First-principles data

Q: What does r2SCAN give for Zn_{Al} in trigonal Al₂Ti₈CN₅ [P-3m1] (25% Zn doping)?
A: The density of states N(E) averaged over approximately E_F ± 0.4 eV is 0.367 states/eV per atom.

Q: What does r2SCAN-L give for neutral Ti_{Ni} in tetragonal NiTiGe [P4/nmm] (supercell of 24 atoms)?
A: The density of states N(E) averaged over approximately E_F ± 0.4 eV is 0.646 states/eV per atom.

Task: estimate the optB88-vdW result for P_{Te} (site 2 of 3) in 1T'-TaTe₂ (1 in every 18 substituted) (remark: doubtful: the cells may differ in a second way, such as a distortion that only some of them made, so their differences needn't come from the stated change).
Answer: density of states N(E) averaged over approximately E_F ± 0.4 eV 0.397 states/eV per atom

Q: What does PET-MAD-S 1.6 (machine-learned potential) give for a (11-20)-oriented surface of hexagonal IrZrAs [P-6m2] (film 4.3 angstroms in thickness)?
A: The surface energy is 1.5 J/m².

Q: What does HSE06 give for a (110)-oriented surface of tetragonal Ag₄LaBa₃ [P4/mmm] (film 5.6 angstroms in thickness) (remark: doubtful: it includes the strain energy of another functional's geometry)?
A: The surface energy is 0.4 J/m².

Q: What does PBEsol give for a (11-20)-oriented surface of rhombohedral ordered ScAs₀.₅Sb₀.₅ [R-3m] (film 7.9 angstroms in thickness)?
A: The surface energy is 1.3 J/m².

Task: estimate the r2SCAN result for Mo substituting for Zr (11-fold site) in Zr2Sn [P63/mmc] (1 in 24).
Answer: density of states N(E) averaged over approximately E_F ± 0.4 eV 0.642 states/eV per atom

Task: estimate the MVS result for monoclinic In₃Pt₂Y₂ [C2/m].
Answer: density of states N(E) averaged over approximately E_F ± 0.2 eV 0.667 states/eV per atom